Calculated properties

- short-circuited Ru(0001)/ZrO₂(111)/Ru(0001) capacitor with a polar Pca2_1 film, 6 cation planes thick, hcp Ru strained to fit the film, abrupt single-domain model, polarization counted from cubic fluorite, with 1/2 H added for each outermost cation at its top interface, polarized toward the top interface, at the interface that the polarization points away from: r2SCAN+rVV10 (remark: not checked against measurements) area-normalised count of contacts from film oxygen to electrode ruthenium 10.9 per nm², shortest O(film)–Ru(electrode) distance 1.98 angstrom, average contact length d_avg from oxygen in the film to ruthenium in the electrode 2.17 angstrom, area-normalised count of contacts from film zirconium to electrode ruthenium 32.8 per nm², shortest Zr(film)–Ru(electrode) distance 2.95 angstrom, average contact length d_avg from zirconium in the film to ruthenium in the electrode 3.44 angstrom